According to WC, a (010)-cut slab of La₆AgIn₅ intermetallic (~8 Å thick ({110} of the parent cubic lattice)) has an electron work function of 2.97 eV.
According to GGA-PBEsol, the (110) surface of MgVRu2 [P4/mmm] (4.2 Å film) has an electron work function of 4.61 eV.
According to GGA-PBEsol, the (110) surface of Ti5Ru4Al [P4/mmm] (8.7 Å film) has an electron work function of 4.61 eV.
At the r2SCAN+SOC level, Ga at the Sn position (Ga_Sn) (site 1 of 2) in a sheet of tin selenide (Sn₃Se₄) (1 out of 12) (remark: doubtful: the cells may differ in a second way, such as a distortion that only some of them made, so their differences needn't come from the stated change) shows an electron work function of 5.43 eV.
According to HSE, a (100) slab of calcium platinum aluminum silicide (CaPt₂AlSi) [P4/nmm] (thickness t = 4.1 Å) (remark: doubtful) has an electron work function of 3.45 eV.
At the HSE level, a (112̄0) slab of scandium indium sulfide (Sc₂InS) [R3̄m] (thickness t = 5.3 Å) shows an electron work function of 3.25 eV.
According to HSE12, a (100) slab of Fe₅Ga intermetallic [Cmmm] (thickness t = 5.9 Å) has an electron work function of 4.58 eV.
According to GGA-PBEsol, the (001) surface of SrAgBi [P4/nmm] (15.0 Å film) has an electron work function of 2.49 eV.